Relaxed structures from a DFT study of interstitial H near the interface of amorphous SiO2 on β-Ga2O3(-201)

They can include metastable forms and reference structures, such as a clean host or a free molecule. Learned potentials proposed many of the starting structures, and made any amorphous part.

A periodic cell (Ga60HO156Si33, charge -1), relaxed in r2SCAN:
250
Lattice="10.5862 0 0 0.3246 10.5813 0 0 0 27.0751" pbc="T T T"
Ga 4.109 6.824 0.328
Ga 8.059 0.609 0.375
Ga 10.139 2.85 0.441
Ga 1.724 4.779 0.688
O 3.498 5.172 0.871
O 5.836 7.188 0.907
O 8.077 9.397 0.889
O 9.748 1.045 1.081
O 1.314 3.047 1.081
O 9.015 6.609 1.073
O 2.111 0.385 1.198
Ga 6.399 8.858 1.312
O 10.794 8.9 1.301
O 6.946 1.661 1.382
O 3.063 8.008 1.412
O 4.105 2.414 1.45
O 6.312 4.5 1.466
O 5.153 10.131 1.489
O 9.149 3.879 1.642
O 0.879 5.982 1.787
Ga 4.56 4.106 2.211
Ga 5.316 1.247 2.307
Ga 2.427 2.131 2.333
Ga 7.492 3.249 2.26
Ga 6.598 6.123 2.346
Ga 9.051 8.438 2.266
Ga 0.106 0.09 2.389
Ga 3.538 9.65 2.391
Ga 9.73 5.46 2.534
Ga 1.498 7.573 2.455
O 7.2 8.02 2.98
O 1.722 9.345 3.346
O 3.505 0.775 3.429
O 0.83 1.524 3.392
O 5.783 2.895 3.441
O 2.966 3.695 3.378
O 5.088 5.7 3.399
O 10.056 7.296 3.443
O 9.516 9.99 3.376
O 7.971 5.364 3.466
O 6.357 0.132 3.634
O 8.52 2.29 3.685
O 4.539 8.58 3.684
O 10.71 4.424 3.82
O 2.331 6.585 3.85
Ga 8.029 0.61 4.173
Ga 10.23 2.707 4.174
Ga 1.856 4.849 4.222
Ga 4.066 6.907 4.266
Ga 6.203 9.072 4.25
Ga 5.609 3.093 5.245
Ga 1.558 9.434 5.234
Ga 3.421 0.96 5.264
Ga 7.79 5.239 5.293
Ga 9.945 7.334 5.29
O 5.097 1.429 5.881
O 7.285 3.574 5.884
O 9.459 5.679 5.945
O 1.029 7.797 5.894
O 3.228 9.87 5.859
O 0.067 0.043 6.033
O 6.597 6.428 6.037
O 8.738 8.516 6.025
O 7.889 0.725 6.062
O 2.279 2.152 6.089
O 10.098 2.82 6.078
O 4.458 4.268 6.08
O 1.702 4.931 6.108
O 3.873 7.053 6.118
O 6.031 9.181 6.084
Ga 9.401 10.049 7.037
Ga 6.108 0.377 7.114
Ga 0.713 1.572 7.068
Ga 8.318 2.47 7.064
Ga 2.914 3.68 7.103
Ga 10.527 4.551 7.097
Ga 5.071 5.802 7.095
Ga 2.1 6.677 7.08
Ga 7.212 7.936 7.105
Ga 4.25 8.819 7.112
O 9.508 1.225 8.087
O 3.298 5.427 8.12
O 0.562 6.082 8.149
O 5.465 7.567 8.101
O 2.703 8.212 8.122
O 7.622 9.691 8.09
O 4.875 10.367 8.128
O 6.794 1.886 8.185
O 1.118 3.322 8.157
O 8.971 3.947 8.189
O 1.706 0.509 8.336
O 6.105 4.74 8.337
O 8.249 6.836 8.325
O 10.412 8.973 8.278
O 3.928 2.634 8.389
Ga 9.955 7.284 8.819
Ga 7.793 5.153 8.902
Ga 1.526 9.405 8.851
Ga 3.39 0.96 8.963
Ga 5.612 3.075 8.963
Ga 9.35 1.36 9.916
Ga 7.43 9.842 9.944
Ga 0.962 3.435 10.022
Ga 3.139 5.539 9.963
Ga 5.28 7.689 9.952
O 6.994 8.12 10.435
O 9.147 10.277 10.433
O 4.825 5.991 10.486
O 0.41 1.79 10.595
O 2.635 3.899 10.621
O 9.833 7.32 10.684
O 4.198 8.933 10.691
O 1.331 9.441 10.695
O 5.982 0.381 10.83
O 3.159 1.158 10.786
O 5.611 3.25 10.83
O 7.668 5.208 10.787
O 2.044 6.784 10.765
O 10.369 4.585 10.93
O 8.319 2.306 11.262
Ga 7.996 7.047 11.6
Ga 10.233 9.183 11.597
Ga 0.509 6.19 11.678
Ga 2.706 8.381 11.741
Ga 5.749 4.937 11.796
Ga 1.501 0.704 11.89
Ga 6.428 1.857 11.982
Ga 3.56 2.808 11.996
Ga 8.784 4.146 11.979
Ga 4.676 10.462 11.954
O 8.676 8.648 12.48
O 6.389 6.478 12.64
O 10.4 0.169 12.654
O 2.951 10.014 12.694
O 4.768 1.598 12.796
O 4.214 4.426 12.845
O 0.716 7.859 12.825
Ga 9.138 1.412 12.9
O 1.946 2.309 12.924
O 8.983 5.953 12.946
O 1.429 5.165 13.012
O 3.661 7.3 13.013
O 6.984 3.69 13.171
O 5.709 9.386 13.196
O 7.495 0.756 13.344
O 9.694 3.107 13.346
Ga 7.492 9.521 13.531
Ga 3.106 5.692 13.578
Ga 0.856 3.539 13.719
Ga 5.4 7.642 13.715
Si 8.419 6.58 14.416
Si 0.569 7.875 14.455
O 7.395 7.858 14.534
Si 6.995 3.871 14.824
O 0.889 9.371 14.939
O 9.788 7.223 15.044
O 1.674 6.854 15.06
O 7.807 5.256 15.164
O 0.758 4.176 15.439
O 4.855 7.217 15.402
O 7.659 2.551 15.518
O 5.511 3.979 15.505
O 9.258 0.378 15.594
O 3.152 5.155 15.667
Si 1.512 5.486 15.946
Si 0.491 10.438 16.073
O 1.151 1.144 16.255
Si 8.114 1.261 16.37
O 3.256 2.776 16.409
Si 4.189 4.091 16.407
Si 4.875 8.017 16.759
O 3.921 9.357 16.821
O 6.871 0.346 16.887
O 6.399 8.47 17.156
Si 2.119 2.001 17.261
O 0.935 5.924 17.365
O 0.51 9.568 17.427
O 8.935 1.719 17.677
O 4.489 4.56 17.939
O 4.264 7.131 17.993
Si 6.763 9.793 18.002
O 3 1.041 18.192
O 8.076 4.118 18.205
O 1.29 2.958 18.28
Si 3.812 10.102 18.269
O 9.135 6.398 18.721
Si 4.867 5.894 18.824
Si 10.758 6.257 18.754
O 5.364 10.137 18.806
Si 8.461 2.693 18.856
O 6.472 6.104 18.852
Si 0.999 9.202 18.925
O 8.002 9.535 19.027
Si 7.898 5.435 19.137
O 2.592 9.42 19.118
O 0.746 7.653 19.276
O 7.109 2.115 19.54
Si 0.636 3.43 19.698
O 0.55 5.044 19.737
O 9.731 2.809 19.843
O 10.565 10.088 19.836
O 4.282 5.891 20.332
Si 9.023 9.766 20.281
O 7.918 4.941 20.678
Si 6.953 1.495 21.042
O 1.455 3.011 20.995
O 8.13 0.406 21.155
O 5.501 0.817 21.223
O 9.13 8.498 21.281
O 3.356 10.184 21.684
Si 4.383 5.571 21.942
Si 7.287 4.302 22.041
Si 4.155 0.742 22.122
O 3.559 2.227 22.143
O 7.29 2.685 22.067
O 5.728 4.702 22.145
Si 2.357 3.277 22.308
O 3.04 4.741 22.324
O 0.894 8.742 22.533
Si 9.834 8.544 22.757
Si 2.191 9.719 22.793
O 4.492 6.851 22.932
O 1.28 0.564 23.21
O 8.224 4.809 23.238
O 9.369 7.175 23.479
O 4.614 0.431 23.634
O 9.201 9.794 23.569
O 1.456 3.055 23.654
O 3.076 9.157 24.017
Si 8.263 6.16 24.134
O 6.742 6.663 24.163
O 9.841 1.531 24.348
Si 0.857 1.677 24.286
Si 5.221 7.152 24.397
Si 4.404 9.885 24.646
O 5.5 8.729 24.736
Si 8.965 0.234 24.829
O 7.665 0.686 25.643
O 8.653 5.842 25.647
O 4.316 6.595 25.595
O 1.508 1.372 25.755
O 10.086 9.968 25.966
O 3.736 0.011 26.057
H 9.402 2.759 26.19
O 10.67 7.429 26.206
O 1.888 9.34 26.38
Si 2.239 0.208 26.644
O 0.253 4.914 26.633
Si 9.796 6.159 26.736
Si 0.394 8.895 26.726

A periodic cell (Ga60HO156Si33, charge -1), relaxed in r2SCAN:
250
Lattice="10.5862 0 0 0.3246 10.5813 0 0 0 27.0751" pbc="T T T"
Ga 4.055 6.748 0.312
Ga 8.124 0.612 0.431
Ga 1.607 4.68 0.633
O 3.395 5.088 0.82
O 5.784 7.144 0.897
O 8.064 9.384 0.901
O 9.85 0.98 0.963
H 0.482 2.524 1.009
O 9.02 6.657 1.036
O 2.169 0.364 1.238
O 1.35 2.952 1.167
Ga 6.388 8.812 1.274
O 10.813 8.853 1.288
O 6.954 1.624 1.423
O 3.025 7.953 1.382
O 4.104 2.357 1.48
O 9.035 3.903 1.519
O 6.256 4.47 1.457
O 5.146 10.079 1.516
O 0.816 5.93 1.709
Ga 4.517 4.067 2.197
Ga 9.037 8.405 2.242
Ga 0.078 0.077 2.345
Ga 5.33 1.193 2.323
Ga 7.461 3.233 2.302
Ga 2.474 2.04 2.438
Ga 6.539 6.093 2.35
Ga 1.45 7.523 2.414
Ga 3.52 9.586 2.39
Ga 9.677 5.403 2.485
O 7.172 7.969 2.965
O 1.717 9.299 3.33
O 0.834 1.457 3.421
O 2.961 3.647 3.408
O 5.027 5.659 3.384
O 10.038 7.247 3.416
O 9.509 9.955 3.36
O 3.525 0.72 3.476
O 5.785 2.868 3.454
O 7.928 5.316 3.455
O 6.348 0.092 3.656
O 8.53 2.252 3.671
O 4.509 8.53 3.688
O 10.683 4.366 3.761
O 2.282 6.528 3.806
Ga 8.026 0.573 4.166
Ga 10.234 2.653 4.177
Ga 1.817 4.801 4.212
Ga 6.181 9.023 4.236
Ga 4.009 6.865 4.258
Ga 1.546 9.41 5.208
Ga 3.425 0.918 5.305
Ga 5.601 3.066 5.253
Ga 7.782 5.208 5.288
Ga 9.94 7.303 5.265
O 5.097 1.405 5.902
O 7.282 3.543 5.885
O 9.457 5.646 5.921
O 1.021 7.77 5.876
O 3.209 9.832 5.871
O 0.063 0.014 6.03
O 6.585 6.395 6.03
O 8.734 8.482 6.013
O 7.889 0.697 6.058
O 2.274 2.122 6.099
O 10.097 2.794 6.075
O 4.448 4.237 6.086
O 1.682 4.899 6.096
O 3.848 7.015 6.109
O 6.018 9.145 6.075
Ga 9.398 10.017 7.025
Ga 6.109 0.344 7.114
Ga 0.706 1.543 7.071
Ga 8.313 2.44 7.062
Ga 2.902 3.655 7.107
Ga 10.516 4.524 7.093
Ga 5.058 5.774 7.091
Ga 2.083 6.653 7.072
Ga 7.204 7.906 7.091
Ga 4.239 8.786 7.109
O 9.507 1.202 8.084
O 3.281 5.4 8.116
O 0.548 6.059 8.14
O 5.451 7.536 8.093
O 2.694 8.179 8.123
O 7.617 9.661 8.081
O 4.868 10.336 8.127
O 6.794 1.856 8.191
O 1.111 3.302 8.158
O 8.963 3.924 8.187
O 1.701 0.485 8.339
O 6.096 4.714 8.335
O 8.241 6.81 8.315
O 10.405 8.948 8.273
O 3.922 2.609 8.393
Ga 9.944 7.262 8.813
Ga 1.52 9.379 8.845
Ga 7.784 5.13 8.899
Ga 3.387 0.933 8.964
Ga 5.608 3.048 8.96
Ga 9.346 1.347 9.912
Ga 5.27 7.674 9.944
Ga 7.424 9.826 9.936
Ga 0.956 3.424 10.022
Ga 3.13 5.524 9.96
O 6.986 8.104 10.423
O 9.14 10.264 10.424
O 4.817 5.977 10.481
O 0.404 1.779 10.595
O 2.629 3.885 10.623
O 9.826 7.307 10.678
O 4.19 8.92 10.686
O 1.324 9.427 10.69
O 5.978 0.367 10.825
O 3.154 1.144 10.787
O 5.612 3.236 10.828
O 7.662 5.197 10.785
O 2.037 6.769 10.765
O 10.364 4.574 10.931
O 8.317 2.295 11.263
Ga 7.989 7.038 11.593
Ga 10.226 9.174 11.589
Ga 0.5 6.181 11.681
Ga 2.697 8.37 11.737
Ga 5.748 4.927 11.79
Ga 1.494 0.695 11.89
Ga 4.669 10.451 11.949
Ga 6.425 1.843 11.975
Ga 3.555 2.796 11.996
Ga 8.779 4.138 11.982
O 8.666 8.642 12.469
O 10.392 0.159 12.648
O 6.383 6.47 12.636
O 2.945 10.002 12.691
O 4.766 1.587 12.792
O 4.213 4.413 12.841
O 0.712 7.859 12.822
Ga 9.136 1.408 12.898
O 1.941 2.302 12.928
O 8.984 5.953 12.942
O 1.423 5.161 13.016
O 3.659 7.29 13.008
O 6.99 3.693 13.17
O 5.704 9.38 13.188
O 7.493 0.752 13.348
O 9.695 3.101 13.349
Ga 7.487 9.518 13.523
Ga 3.105 5.682 13.567
Ga 0.855 3.536 13.728
Ga 5.395 7.638 13.711
Si 8.421 6.587 14.41
Si 0.57 7.889 14.452
O 7.39 7.859 14.527
Si 7.002 3.881 14.821
O 0.888 9.388 14.932
O 9.785 7.239 15.038
O 1.671 6.869 15.062
O 7.811 5.266 15.162
O 0.761 4.189 15.447
O 4.848 7.243 15.403
O 7.675 2.569 15.521
O 5.516 3.988 15.499
O 9.273 0.397 15.619
O 3.157 5.168 15.656
Si 1.517 5.502 15.947
Si 0.507 10.448 16.081
O 1.164 1.155 16.278
Si 8.124 1.284 16.382
O 3.259 2.798 16.416
Si 4.196 4.11 16.403
Si 4.877 8.046 16.757
O 3.93 9.39 16.832
O 6.869 0.378 16.879
O 6.403 8.498 17.143
Si 2.131 2.021 17.279
O 0.956 5.943 17.373
O 0.547 9.559 17.422
O 8.926 1.742 17.701
O 4.504 4.588 17.929
O 4.275 7.16 17.996
Si 6.772 9.818 17.99
O 3.026 1.071 18.208
O 8.139 4.177 18.193
O 1.306 2.975 18.303
Si 3.832 10.131 18.284
O 9.164 6.459 18.726
Si 4.888 5.92 18.814
O 6.493 6.135 18.826
Si 0.198 6.289 18.764
O 5.386 10.159 18.817
Si 8.478 2.75 18.861
Si 1.027 9.225 18.931
O 8.025 9.562 18.994
Si 7.927 5.489 19.125
O 2.616 9.452 19.139
O 0.784 7.677 19.296
O 7.098 2.235 19.547
Si 0.653 3.457 19.72
O 0.564 5.072 19.747
O 10.586 10.135 19.811
O 9.745 2.841 19.857
Si 9.037 9.832 20.244
O 4.314 5.909 20.326
O 7.934 5.005 20.67
Si 6.966 1.587 21.038
O 1.473 3.045 21.023
O 8.133 0.486 21.086
O 5.506 0.927 21.234
O 9.141 8.584 21.266
O 3.354 10.293 21.708
Si 4.401 5.609 21.94
Si 7.322 4.376 22.046
O 7.347 2.756 22.08
Si 4.18 0.816 22.16
O 3.572 2.294 22.244
O 5.755 4.75 22.161
Si 2.358 3.335 22.347
O 3.049 4.796 22.327
O 0.912 8.837 22.521
Si 9.849 8.682 22.736
Si 2.202 9.809 22.818
O 4.499 6.897 22.921
O 8.28 4.921 23.22
O 1.269 0.633 23.284
O 9.357 7.338 23.491
O 9.249 9.991 23.481
O 4.675 0.443 23.646
O 1.448 3.131 23.692
O 3.099 9.217 24.02
Si 8.278 6.282 24.11
O 6.734 6.688 24.157
Si 0.924 1.748 24.387
Si 5.21 7.167 24.399
O 9.925 1.581 24.624
Si 4.437 9.914 24.665
O 5.5 8.731 24.769
Si 9.004 0.239 24.879
O 8.697 6.018 25.631
O 4.304 6.57 25.576
O 7.697 0.653 25.69
O 1.679 1.49 25.805
O 10.026 9.735 25.864
O 3.801 0.024 26.088
O 0.337 7.349 26.261
O 1.896 9.452 26.36
O 10.699 4.817 26.582
Si 2.312 0.269 26.683
Ga 8.865 3.448 26.665
Si 9.86 6.224 26.738
Si 0.459 8.878 26.721

A periodic cell (Ga60HO156Si33, net moment 1 μB), relaxed in r2SCAN:
250
Lattice="10.5862 0 0 0.3246 10.5813 0 0 0 27.0751" pbc="T T T"
Ga 4.127 6.856 0.347
Ga 8.005 0.612 0.384
Ga 1.786 4.811 0.558
Ga 10.281 2.914 0.661
O 9.794 1.127 0.836
O 5.855 7.194 0.903
O 8.064 9.412 0.904
O 3.547 5.215 0.975
O 1.455 3.089 1.095
O 8.945 6.546 1.076
O 2.057 0.351 1.215
Ga 6.392 8.863 1.341
O 10.761 8.892 1.26
O 6.953 1.655 1.426
O 3.045 8.029 1.381
O 4.135 2.401 1.485
O 6.321 4.485 1.481
O 5.139 10.128 1.513
O 9.091 3.863 1.62
O 0.849 5.983 1.636
Ga 0.168 0.09 2.277
Ga 5.323 1.222 2.346
Ga 7.46 3.244 2.332
Ga 4.592 4.093 2.269
Ga 6.622 6.118 2.336
Ga 9.051 8.466 2.279
Ga 2.483 2.132 2.392
Ga 1.49 7.538 2.419
Ga 3.532 9.627 2.425
Ga 9.726 5.467 2.541
O 7.222 8.011 2.987
O 0.8 1.553 3.294
O 1.719 9.322 3.325
O 9.544 10.062 3.267
O 3.016 3.663 3.447
O 5.118 5.694 3.411
O 10.076 7.29 3.412
O 3.495 0.756 3.454
O 5.799 2.881 3.476
O 7.983 5.331 3.468
O 6.378 0.102 3.637
O 8.544 2.281 3.677
O 0.16 4.394 3.743
O 4.556 8.547 3.671
O 2.341 6.534 3.777
Ga 8.048 0.604 4.179
Ga 10.243 2.697 4.206
Ga 1.874 4.819 4.244
Ga 4.061 6.883 4.269
Ga 6.211 9.048 4.271
Ga 1.554 9.426 5.223
Ga 3.421 0.947 5.301
Ga 5.605 3.086 5.285
Ga 7.785 5.233 5.305
Ga 9.952 7.322 5.285
O 3.229 9.846 5.844
O 5.104 1.409 5.88
O 7.295 3.56 5.879
O 9.477 5.655 5.903
O 1.044 7.774 5.854
O 0.063 0.044 6.006
O 6.59 6.425 6.028
O 8.736 8.514 5.985
O 7.898 0.717 6.055
O 2.267 2.149 6.082
O 10.106 2.818 6.078
O 4.448 4.264 6.089
O 1.694 4.922 6.107
O 3.859 7.037 6.11
O 6.026 9.17 6.09
Ga 9.401 10.042 7.034
Ga 6.106 0.365 7.129
Ga 0.71 1.563 7.084
Ga 8.314 2.463 7.078
Ga 2.905 3.674 7.124
Ga 10.522 4.549 7.112
Ga 5.063 5.798 7.109
Ga 2.094 6.671 7.088
Ga 7.211 7.928 7.107
Ga 4.242 8.808 7.121
O 9.511 1.221 8.085
O 3.287 5.42 8.124
O 0.55 6.085 8.135
O 5.455 7.554 8.098
O 2.693 8.205 8.114
O 7.627 9.68 8.082
O 4.867 10.358 8.123
O 6.789 1.88 8.179
O 1.115 3.318 8.161
O 8.966 3.949 8.179
O 10.419 8.958 8.248
O 1.712 0.493 8.324
O 6.108 4.726 8.325
O 8.257 6.822 8.297
O 3.93 2.617 8.381
Ga 9.95 7.283 8.83
Ga 7.788 5.151 8.911
Ga 1.521 9.397 8.859
Ga 3.388 0.948 8.977
Ga 5.608 3.069 8.972
Ga 9.349 1.35 9.926
Ga 7.428 9.832 9.95
Ga 0.958 3.431 10.036
Ga 3.131 5.534 9.976
Ga 5.271 7.68 9.959
O 6.994 8.104 10.411
O 9.152 10.259 10.41
O 4.824 5.977 10.475
O 0.414 1.778 10.585
O 2.636 3.887 10.618
O 9.823 7.316 10.685
O 4.185 8.93 10.68
O 1.319 9.433 10.694
O 5.975 0.379 10.817
O 3.151 1.152 10.791
O 5.613 3.246 10.83
O 7.664 5.207 10.785
O 2.028 6.781 10.757
O 10.361 4.583 10.929
O 8.316 2.298 11.262
Ga 7.983 7.046 11.606
Ga 10.223 9.179 11.605
Ga 0.5 6.187 11.688
Ga 2.695 8.376 11.741
Ga 5.74 4.931 11.806
Ga 1.491 0.704 11.902
Ga 6.422 1.85 11.979
Ga 3.548 2.808 12.013
Ga 8.775 4.144 11.985
Ga 4.665 10.46 11.954
O 8.655 8.653 12.47
O 10.385 0.17 12.648
O 6.375 6.482 12.631
O 2.941 10.008 12.693
O 4.761 1.594 12.793
O 4.202 4.426 12.846
O 0.7 7.862 12.827
Ga 9.127 1.413 12.919
O 1.932 2.311 12.929
O 8.972 5.954 12.947
O 1.423 5.163 13.014
O 3.653 7.29 12.997
O 6.972 3.694 13.167
O 5.7 9.383 13.183
O 7.481 0.754 13.342
O 9.686 3.108 13.349
Ga 7.48 9.52 13.539
Ga 3.097 5.694 13.595
Ga 0.845 3.543 13.733
Ga 5.385 7.644 13.712
Si 8.405 6.58 14.42
Si 0.553 7.885 14.459
O 7.378 7.857 14.532
Si 6.976 3.873 14.824
O 0.863 9.384 14.939
O 9.772 7.228 15.045
O 1.661 6.865 15.062
O 7.785 5.259 15.163
O 0.734 4.191 15.448
O 4.815 7.235 15.392
O 7.645 2.555 15.512
O 5.487 3.974 15.5
O 9.234 0.384 15.607
O 3.134 5.157 15.654
Si 1.496 5.499 15.951
Si 0.468 10.443 16.084
O 1.119 1.153 16.276
Si 8.081 1.266 16.375
O 3.219 2.787 16.419
Si 4.166 4.09 16.404
Si 4.83 8.033 16.751
O 3.881 9.376 16.827
O 6.827 0.356 16.87
O 6.355 8.482 17.142
Si 2.088 2.011 17.281
O 0.934 5.94 17.375
O 0.494 9.561 17.43
O 8.878 1.718 17.699
O 4.465 4.568 17.932
O 4.218 7.14 17.98
Si 6.725 9.802 17.987
O 2.976 1.055 18.209
O 8.057 4.146 18.171
O 1.26 2.961 18.309
Si 3.783 10.115 18.279
O 9.116 6.425 18.696
Si 4.839 5.909 18.805
O 6.442 6.133 18.815
Si 10.738 6.273 18.755
O 5.338 10.146 18.813
Si 8.411 2.727 18.851
Si 0.977 9.21 18.933
O 7.975 9.544 18.998
Si 7.87 5.467 19.095
O 2.568 9.434 19.138
O 0.721 7.664 19.296
O 7.038 2.197 19.542
Si 0.588 3.445 19.714
O 0.513 5.059 19.744
O 9.678 2.836 19.846
O 10.535 10.105 19.831
O 4.262 5.902 20.319
Si 8.983 9.806 20.251
O 7.873 4.976 20.639
Si 6.911 1.556 21.036
O 1.383 3.032 21.036
O 8.084 0.462 21.096
O 5.46 0.879 21.26
O 9.067 8.561 21.288
O 3.282 10.276 21.715
Si 4.347 5.587 21.925
Si 7.266 4.354 22.013
O 7.284 2.735 22.07
Si 4.114 0.8 22.155
O 3.515 2.281 22.196
O 5.701 4.734 22.15
Si 2.303 3.32 22.328
O 2.992 4.78 22.322
O 0.844 8.793 22.532
Si 9.779 8.659 22.75
Si 2.126 9.779 22.809
O 4.439 6.862 22.931
O 8.23 4.912 23.175
O 1.157 0.591 23.281
O 9.225 10.003 23.487
O 9.272 7.344 23.552
O 4.558 0.467 23.672
O 1.428 3.098 23.702
O 3.023 9.191 24.015
Si 8.218 6.228 24.119
O 6.674 6.636 24.203
Si 0.877 1.723 24.377
Si 5.162 7.152 24.386
Si 4.364 9.884 24.648
O 9.882 1.607 24.707
O 5.458 8.725 24.706
Si 8.962 0.245 24.879
O 8.629 5.852 25.618
O 4.25 6.611 25.606
O 7.652 0.72 25.667
O 1.617 1.423 25.803
O 9.92 9.71 25.891
H 2.485 5.194 26.01
O 4.045 10.499 26.11
O 10.766 7.228 26.294
O 1.788 9.364 26.33
Si 2.222 0.173 26.661
O 10.602 4.618 26.692
Si 0.348 8.776 26.684
Si 9.725 6.046 26.767
